Simulation summary

formula  space group  theory  ε′(633 nm)  dielectric loss factor ε″ at 633 nm wavelength
AgMgTe<sub>2</sub>  Amm2  r2SCAN+rVV10  0.84  2.6
Rh<sub>2</sub>MnGe  P4/mmm  r2SCAN meta-GGA  4.2  17
Ta<sub>4</sub>AlC<sub>3</sub> MAX phase  -  r2SCAN meta-GGA  12  31
La<sub>4</sub>SiPSe<sub>2</sub>  P2/m  r2SCAN+rVV10  5.0  5.5
TaNbB  Cmcm  r2SCAN meta-GGA  5.0  20
CaY<sub>5</sub>As<sub>6</sub>  C2/m  r2SCAN+rVV10  4.3  7.9
Ta2V3Pt  P63/mmc  r2SCAN meta-GGA  2.0  30
Rh<sub>4</sub>PdGa<sub>3</sub>  P4/mmm  r2SCAN meta-GGA  -1.4  23